crystal	symmetry	method	volume per atom [Å^3/atom]
Au2CaIn	Fm-3m, #225	r2SCAN	21.4